First-principles data

PBEsol on HSE06 geometries predicts that interstitial H in Si (charge 0, spin 1/2, about D3d symmetry, nucleus: Si with 4 Si at 2.35 to 2.36 Å, 5.69 Å from the atom with the most spin, mean of 6 alike) (remark: this charge is never the stable one; probably depends on the cell's size) has a N↑ − N↓ in the atom's Voronoi cell of 0.011 electrons.
B3LYP-D4/C-PCM gives the third intermediate in the aqueous oxidation of the Ge-S bond of GeH2(OH)-SGeH3 (a cluster model of GeS2) by H2O2 (3 further explicit waters, etchant at 1 mol/L, multistep oxidation; at this point: adduct after the oxidant has split) a length of the Ge–S bond to the leaving group of 2.364 angstrom.
r2SCAN+rVV10 predicts that a substrate-free ultrathin HfO2 film (polar orthorhombic Pmn21 parent phase, (011) orientation, 8 cation layers) (indexed to lattice parameters 3.4, 5.1 and 3.8 Å, clean slab, sides designated by its bulk-truncated polarization) (remark: not checked against measurements; the film left that phase as it relaxed, and what it became depends on the search; the phase may yet survive in DFT; a lower form may have been missed) has an effective CN in cation plane 1, counted from the surface toward which the polarization points of 5.8, an effective CN in cation plane 2, counted from the surface toward which the polarization points of 6.7, an effective CN in cation plane 3, counted from the surface toward which the polarization points of 6.7, an effective CN in cation plane 4, counted from the surface toward which the polarization points of 6.7, an effective CN in cation plane 5, counted from the surface toward which the polarization points of 6.7 and an effective CN in cation plane 6, counted from the surface toward which the polarization points of 6.7.
transition-state theory on PBEsol with r2SCAN+rVV10's prefactor predicts that a single Mo adatom at a B step (with a triangular microfacet) of Ir(111) (remark: the same calculation in r2SCAN+rVV10 missed its lab check on barriers) has an adatom jump rate per path on the terrace at 25 °C of 500 s⁻¹, an adatom jump rate per path on the terrace at 100 °C of 48000 s⁻¹, an adatom jump rate per path on the terrace at 250 °C of 8.8e+06 s⁻¹ and an adatom jump rate per path on the terrace at 400 °C of 1.6e+08 s⁻¹.
DFT (PBEsol) predicts that TiO2 in the rutile structure with Lu on 2 of the Ti sites and 1 O site left vacant in 16 formula units (lowest-energy configuration in the search, zero-stress geometry, symmetry P1, a ≤ b along the parent rutile axes) (remark: not checked against measurements; the rutile cell can't hold a distortion that may lower it) has a length of lattice vector a of 4.633 angstrom, a b lattice parameter of 4.652 angstrom, a lattice parameter c of 3.016 angstrom, a volume per f.u. of 32.47 Å^3 and a greatest deviation of any interaxial angle from 90° of 2.5 deg.
r2SCAN meta-GGA gives YAuAl (Pnma) (r2SCAN-relaxed structure, b < a < c) a ρ₀λ product along a (constant mean free path approximation) of 27.8 ×10⁻¹⁶ Ω m², a b-axis ρ₀λ figure of merit in the constant-mean-free-path approximation of 11.3 ×10⁻¹⁶ Ω m², a c-axis ρ₀λ figure of merit in the constant-mean-free-path approximation of 24.9 ×10⁻¹⁶ Ω m² and a ρλ (constant λ, from direction-averaged σ) of 18.2 ×10⁻¹⁶ Ω m².
DD-r2SCAN predicts that Au replacing Zr in baddeleyite (ZrO2) (energetically preferred configuration in each charge state) (remark: not checked against measurements) has a transition level ε(−/+) measured from the VBM of 1.72 eV, a linear pressure coefficient of ε(+1/-1) − E_VBM of 10 meV/GPa and a pressure coefficient of the (+1/-1) transition level relative to the conduction band, as depth below the CBM of -8 meV/GPa.
HSE06 on r2SCAN geometries gives a Zn atom (bonded to 4 O; 3.41 Å from the defect) at an O vacancy (charge 0; the missing O was bonded to 2 In and 1 Ga; nearest metals Ga at 1.9 Å, In at 1.9 Å, In at 2.4 Å, Zn at 3.3 Å and Zn at 3.4 Å) in a-InGaZnO4 (low density, 4.75 g/cc) (remark: such values missed their lab check; a learned potential made the glass; the structure isn't a minimum in HSE06) an electric quadrupole interaction constant C_Q(⁶⁷Zn) of 20.5 MHz.
transition-state theory on rev-vdW-DF2//r2SCAN+rVV10 predicts that HfCl4 adsorbed on a full inhibitor layer of bis(dimethylamino)dimethylsilane (bound by SiMe2(NMe2)2 → SiC4H12N* + C2H6N*; 1.1 per nm²) on bare TiN(100) (1.78 nm² cell) (remark: not checked against measurements; its electronic state is in doubt; with estimated vibrations) has an activation energy for molecular desorption from the Arrhenius equation at 250 °C of 2.48 eV, a common logarithm of k_des in s⁻¹ for the molecularly adsorbed species leaving intact at 150 °C of -11.5, a common logarithm of k_des in s⁻¹ for the molecularly adsorbed species leaving intact at 250 °C of -5.9 and a common logarithm of k_des in s⁻¹ for the molecularly adsorbed species leaving intact at 350 °C of -2.1.
optB88-vdW//rev-vdW-DF2 predicts that the reaction CH3NH* → CH2NH* + H* on Si-terminated C54-TiSi2(111) (remark: not checked against measurements) has a reaction energy relative to isolated adsorbed species, without coadsorbate interactions of 0.33 eV.
ωB97X-D3(BJ) predicts that gaseous NiCpF⁺ (doublet, cation of: (cyclopentadienyl)fluoronickel) has a Ni partial atomic charge (Hirshfeld) of 0.52 e, a Hirshfeld charge on the Cp ligand of 0.72 e, a F partial atomic charge (Hirshfeld) of -0.24 e, a spin population (Hirshfeld) of the nickel atom of 1.18, a Hirshfeld α − β electron population of the cyclopentadienyl ligand of -0.33 and a spin population (Hirshfeld) of the fluorine atom of 0.14.
ωB97M-V//ωB97X-D3(BJ) gives the gas-phase dissociative electron attachment e⁻ + SiHClI → SiHCl⁻ + I (remark: not checked against measurements) a thermochemical threshold Eth(0 K) of 0.66 eV.
PBEsol on r2SCAN geometries predicts that vacancy-mediated Pt diffusion in TiAl3 (I4/mmm) (Al-site substitutional–vacancy pair, vacancy also on the Al site) (remark: not checked against measurements; the host rearranges differently round the pair and the lone vacancy) has a vacancy–solute binding energy, positive for attraction of 0.44 eV.
r2SCAN on r2SCAN+rVV10 geometries gives an unsupported 6-cation-layer Hf0.5Zr0.5O2 (100) slab cleaved from the monoclinic P21/c phase (alternating planes of hafnium and zirconium, uptake of 1 H2O per 27 Å² cell on each face) (remark: not checked against measurements) an E_rel w.r.t. monoclinic P21/c bulk and H2O(g) at 0 K of 217.9 meV per cation.
transition-state theory on ωB97M-V//r2SCAN+rVV10 predicts that the reaction (O)2GaMe* + H2O → (O)2Ga(OH)* + CH4 (co-reactant's ligand exchange; following O-H* + GaMe3 → O-GaMe2* + CH4 and then O-H* + O-GaMe2* → (O)2GaMe* + CH4; the grafted Ga is bonded to two O and two OH of the surface) on hydroxylated β-Ga2O3(010) surface (5.8 terminal OH nm⁻², 5.8 bridging OH nm⁻²) (1.37 nm² supercell) (remark: r2SCAN+rVV10 missed its lab check on barriers; a higher saddle may lie on the way; a lower path may exist; the barrier may be largely the molecule's release from another site) has a log rate (base 10, s⁻¹ per free site) with the gas at 1 Torr as the initial state, at 200 °C of -3.8, a log rate (base 10, s⁻¹ per free site) with the gas at 1 Torr as the initial state, at 300 °C of -2.9, a log rate (base 10, s⁻¹ per free site) with the gas at 1 Torr as the initial state, at 400 °C of -2.3, a log10[k(100 °C)/s⁻¹], starting from the adsorbed state of -7.7, a log10[k(200 °C)/s⁻¹], starting from the adsorbed state of -3.4 and a log10[k(300 °C)/s⁻¹], starting from the adsorbed state of -0.6.
CCSD(T)//ωB97X-D3(BJ) gives the gas-phase dissociative ionization e⁻ + GaMe(AsH3) → Ga(AsH3) + CH3⁺ + 2 e⁻ (remark: not checked against measurements) a thermochemical threshold Eth(0 K) of 12.44 eV.
RPBE on rescaled PBEsol geometries gives the step along [1-10] on the (110) surface of RuAl (Pm-3m) (unreconstructed, one layer high) (remark: the same calculation in r2SCAN+rVV10 missed its lab check; not converged with the slab's thickness or the k-mesh) a step formation energy β per unit length extrapolated to infinite terrace width from 6.0–14.9 Å wide terraces of 38.4 meV/Å.
LAK on r2SCAN geometries gives an In atom (with a share of the trapped electrons; neighbours O at 2.04, 2.42 and 2.43 Å; H at 2.35 Å; nearest metal In at 2.82 Å; 2.22 Å from the defect) at an O vacancy holding one H (charge -1; as H on metal; the missing O was bonded to 1 In and 3 Zn; nearest metals Zn at 1.8 Å, Zn at 2.1 Å, In at 2.2 Å, Zn at 2.4 Å and Zn at 3.3 Å) in amorphous ternary oxide containing indium and zinc in a mole ratio of 1 to 1 (remark: such values missed their lab check, which had only other elements; a learned potential made the glass; it may ionize in a larger cell; metals trap two of the electrons, and in HSE06 such forms are almost never as stable as charge +1) a ¹¹⁵In nuclear quadrupole coupling constant (C_Q) of -533 MHz and a ηQ of 0.44.
r2SCAN + Landauer transport gives the C11b MoSi2(110) / 4 atomic planes of hcp Ru(0001) / C11b MoSi2(110) junction (listed from the bottom up, matched at 1:3:1 surface cells, strained by up to 2.4%, close-packed rows parallel) (remark: this method missed its lab check on sharp joins of pure metals; an idealized interface; sensitive to the cell, as the crystal has few channels) an areal resistance of 22.1 fΩ m², a R̄ of 71.8 % and a specific Landauer conductance (per unit area) of 0.03252 ×10¹⁵ S/m².
DFT (PBEsol) predicts that Hf solute atom at the Σ3 (111) symmetric tilt grain boundary about [1-10] in fcc Cu (A = 0.66 nm² per solute) (remark: only its sign in r2SCAN was checked against measurements) has a change in Griffith work of interfacial separation per solute atom (Rice-Wang, negative if embrittling), solute at the energetically preferred site on either fracture surface of -0.17 eV.
r2SCAN+rVV10 predicts that monoclinic (P21/c) HfO2 with Ce on 6.25% of the cation sites (clamped to the polar phase's (111) plane at -1% biaxial strain, in its own lowest orientation, one quasi-random Hf30Ce2O64 cell) (remark: the monoclinic phase is strongly distorted) has a mean qB(Ce) of 2.42 e, a mean qB(Hf) of 2.73 e and a mean qB(O) of -1.35 e.
HSE06 band edges on the r2SCAN+rVV10 line-up gives a wurtzite Al0.67Sc0.33N(0001) film sandwiched between two Al(111) electrodes under short-circuit boundary conditions (film: 10 cation layers, single domain, alloy ordering: zigzag minority-cation chains, electrodes: FCC Al strained to film, interfaces: abrupt) (remark: this method missed its lab check; an electrode reconstructed) a Φn (P pointing away from the interface) of 1.29 eV, an electron injection barrier at the electrode to which the polarization points of 1.46 eV, a Φp (P pointing away from the interface) of 2.97 eV and a p-type SBH (polarization into the interface) of 2.80 eV.
r2SCAN+rVV10 gives w-Zn0.917Ca0.083O with a 180° domain wall on (10-10) (inversion domain boundary of zigzag IDB* type, one randomly generated alloy arrangement with 216 sites) a single-domain lattice constant a of 3.269 angstrom and a c_single-domain of 5.218 angstrom.
HSE06 ΔSCF gives an O atom (bonded to 1 Ga at 1.88 Å, 2 Zn at 1.99 to 2.13 Å and 1 Al at 2.04 Å; 2.9 Å from the defect's centre; 2.1 Å into the amorphous InGaZn4O7 from the interface) at N on O's site with added H (charge 0; 1.7 Å into the amorphous InGaZn4O7 from the interface) in a stack of a-Al2O3 on a-InGaZn4O7 (remark: atoms' shifts narrowly missed their lab check; one small model of the interface; a lower structure may be missing) a ΔBE (O 1s, same atom, with defect minus without) of -0.16 eV.